Calculated properties

Compound  Functional  Remark  D(0 K) [eV]
gas-phase reaction Fe(CO)3(OH2)⁻ (weakly bound complex) → Fe(CO)3⁻ + H2O  ωB97M-V//ωB97X-D3(BJ)  not checked against measurements; the double hybrid and the other functionals disagree; a ground state's spin is unsure  0.32
bond cleavage in gaseous CoOCl⁻ yielding CoO⁻ and a neutral Cl atom  ωB97M-V//ωB97X-D3(BJ)  not checked against measurements; a ground state's spin is unsure  5.38